DFT results

Ta replacing Al at the (211) twin in θ CuAl2, most stable site, one solute atom per 0.74 nm²
functional: r2SCAN
shortest Ta-Al distance from the solute: 2.66 Å
shortest Ta-Cu distance from the solute: 2.69 Å
Bader charge of the Ta solute: 0.32 e
Voronoi volume of the Ta solute: 15.7 Å³